DFT results

r2SCAN predicts that CdZn4S2Te3 (No. 160) ((10-10) plane strained biaxially by -0.8%) has a lowest zone-center optical phonon frequency (negative if imaginary) of 27.75 cm⁻¹.
PBEsol gives Mg2Si2P3As (C2) an E_form of -0.4 eV/atom.
HSE06 predicts that SrAlZn2Si2 (No. 164) has an E_form of -0.1 eV/atom.
evGW0@r²SCAN predicts that InAl4Sb5 (No. 82) has a calculated band gap of 1.7 eV.
SOGGA11 predicts that Cd6MgTe7 (No. 160) has an E_form of -0.6 eV/atom.
r²SCAN+D4 gives CdZn3SeTe3 (No. 160) an E_form of -0.6 eV/atom.
r²SCAN+D3(BJ) gives Na2ZrCl6 (No. 148) a mean atomic volume of 26 Å³ per atom.
Tersoff (force field) predicts that Si3Ge7 (R3m) (-1% biaxial strain in the (0001) plane) has a ΔE vs. the undeformed cell of 2.687 meV/atom and an average in-plane stress (tensile positive) of -2.003 GPa.